Simulation summary

* BaIrSO (P21/m, monoclinic): HSE06 mean density of states in a window of roughly ±0.4 eV centred on EF 0.294 states/eV per atom
* WAs2 (C2/m), Co substituting for W, 1 in 12: r2SCAN mean density of states in a window of roughly ±0.4 eV centred on EF 0.373 states/eV per atom
* intermetallic Sc4Rh2CoPd (R-3m, rhombohedral), (10-10) surface plane, film 6.5 angstroms in thickness: r2SCAN calculated Eg 0.00 eV
* Bi2O2Se (C2/c, monoclinic), (100) surface plane, film 16.5 angstroms in thickness: PBEsol E_vac − E_CBM 3.16 eV